LAK predicts that LaNi in Cmcm (r2SCAN structure, axes a < c < b) has a ρ₀λ product along a (constant mean free path approximation) of 11.2 ×10⁻¹⁶ Ω m², a ρλ along the b axis at constant λ of 20.7 ×10⁻¹⁶ Ω m², a resistivity–mean free path product for transport along c, constant-λ approximation of 8.71 ×10⁻¹⁶ Ω m² and a ρλ product (constant mean free path, from the direction-averaged conductivity) of 11.9 ×10⁻¹⁶ Ω m².
B2GP-PLYP-D3(BJ)//ωB97X-D3(BJ) gives the gas-phase ion-pair formation e⁻ + WO2Me2 → WO2Me⁻ + CH3⁺ + e⁻ (remark: not checked against measurements) a thermochemical threshold E$_{th}$(0 K) of 11.48 eV.
r²SCAN gives substitutional C on the Si site at the Lomer dislocation core in Si in Fd$\bar{3}$m (Burgers vector 1/2⟨110⟩, line along ⟨110⟩, glide plane (001), core structure: 5/7 ring, one defect per 15.4 Å of line) (remark: this method missed its lab check; the crystal between the cell's cores is strongly sheared) a segregation energy to the dislocation with E$_F$ at VBM + 0.21 eV, sign chosen so that positive means attraction of 1.87 eV and a segregation energy to the dislocation with E$_F$ at VBM + 0.54 eV, sign chosen so that positive means attraction of 1.87 eV.
HSE06 on r2SCAN geometries gives an O atom (bonded to 2 In and 1 Ga; 1.72 Å from the defect) at interstitial H (charge +1; as a hydroxyl; nearest metals Zn at 2.3 Å, Ga at 2.4 Å, Zn at 2.7 Å, In at 2.8 Å and Ga at 2.9 Å) in amorphous InGaZnO_x (In/Ga/Zn molar ratio 3/1/2) (remark: such values missed their lab check; a learned potential made the glass) a ¹⁷O quadrupolar coupling constant C_Q of 4.18 MHz.
r2SCAN+rVV10 gives the reaction TiCl4 → TiCl3* + Cl* on TiN(100) (clean surface) (supercell area of 1.16 nm²) (remark: a structure isn't fully relaxed) a QTAIM charge of the reacting N atom at the transition state of -1.88 e and a QTAIM charge of the reacting Cl atom at the transition state of -0.72 e.
ωB97M-V/SMD//B3LYP-D4 gives the H$_2$PO$_4$⁻-assisted Si–O hydrolysis step in the aqueous etching of SiO$_2$ (modeled by the Si(OH)$_3$-OSiH$_3$ cluster) (extra explicit waters: 3, etchant: 1 M, mechanism: associative) (remark: this method missed its lab check) a ΔE$_{elec}$ of the product complex vs. separated reactants of -36.9 kJ mol⁻¹.
a collision-limit estimate on ωB97M(2)//PBE0-D3(BJ) gives the gas-phase reaction HfF2 → HfF + F (remark: not checked against measurements; spin-orbit coupling is treated only roughly) a common logarithm of an upper bound on the high-pressure-limit rate constant in s⁻¹ at 200 °C of -56.3, a common logarithm of an upper bound on the high-pressure-limit rate constant in s⁻¹ at 300 °C of -43.7 and a common logarithm of an upper bound on the high-pressure-limit rate constant in s⁻¹ at 400 °C of -34.8.
B2GP-PLYP-D3(BJ)//ωB97X-D3(BJ) predicts that gaseous GeH3Cl (name: chlorogermane) (remark: not checked against measurements) has an IE_ad of 10.98 eV, an electron affinity (adiabatic) of 0.08 eV and a negative-ion vertical detachment energy of 2.10 eV.